r2SCAN ΔSCF gives a Zn atom (neighbours O at 1.93, 1.93, 1.96 and 2.12 Å; nearest metal In at 2.86 Å) in non-crystalline InGaZnO4 formed by cooling at 270 kelvin per picosecond (quenched structure 6, no defects) (remark: not checked against measurements; a learned potential made the glass) a core-level Zn 2p binding-energy shift (relative to its element's mean in the defect-free film) of -0.24 eV.